Mg2Sn2GeO8 (C2)
functional: MACE-MPA-0+D3(BJ) (machine-learned potential)
polycrystalline transverse sound velocity: 3.235 km s⁻¹
θD^el: 471.8 K

TaPbSeS (C2/m)
functional: MACE-MPA-0 (machine-learned potential)
polycrystalline transverse sound velocity: 1.444 km s⁻¹
θD^el: 168.8 K

Ba3MnSb2O6 (P-3m1)
functional: r2SCAN
polycrystalline transverse sound velocity: 2.694 km s⁻¹
θD^el: 343.4 K

Sn2Ge2Si3C (Pm)
functional: SevenNet-l3i5 (machine-learned potential)
polycrystalline transverse sound velocity: 2.325 km s⁻¹
θD^el: 277.4 K

Y7LuC3N (R3m)
functional: PET-MAD-S 1.6 (machine-learned potential)
polycrystalline transverse sound velocity: 2.362 km s⁻¹
θD^el: 277.3 K

ordered Al0.25In0.5Ga0.25N (I-4)
functional: PBEsol
polycrystalline transverse sound velocity: 3.591 km s⁻¹
θD^el: 507.5 K

Ni6InGaN (F-43m)
functional: MACE-MPA-0 (machine-learned potential)
polycrystalline transverse sound velocity: 2.417 km s⁻¹
θD^el: 356.5 K

Mg2ZnSi (Amm2)
functional: PBEsol
polycrystalline transverse sound velocity: 3.214 km s⁻¹
θD^el: 402.3 K

Ba2MgAgAl4 (C2/m)
functional: PBEsol
polycrystalline transverse sound velocity: 2.408 km s⁻¹
θD^el: 264.3 K

NaLi2Rh3S6 (R-3)
functional: PET-OMat-S (machine-learned potential)
polycrystalline transverse sound velocity: 2.734 km s⁻¹
θD^el: 354.5 K

MnCo2Al3 (P4/mmm)
functional: PBEsol
polycrystalline transverse sound velocity: 4.239 km s⁻¹
θD^el: 617.6 K

ordered NbMo0.75W0.25B (Cm)
functional: PET-MAD-S 1.6 (machine-learned potential)
polycrystalline transverse sound velocity: 4.062 km s⁻¹
θD^el: 570.5 K

Zr12Mn2CuAu (Cmmm)
functional: PET-OMat-S (machine-learned potential)
polycrystalline transverse sound velocity: 2.238 km s⁻¹
θD^el: 274.0 K

La3Al2Ga2 (Immm)
functional: PET-MAD-S 1.6 (machine-learned potential)
polycrystalline transverse sound velocity: 2.053 km s⁻¹
θD^el: 228.7 K

Sc3PdGaSn (I4/mmm)
functional: r2SCAN
polycrystalline transverse sound velocity: 2.322 km s⁻¹
θD^el: 286.3 K

ordered In0.5Ga0.5NbO4 (P2)
functional: SevenNet-0 (machine-learned potential)
polycrystalline transverse sound velocity: 3.040 km s⁻¹
θD^el: 446.4 K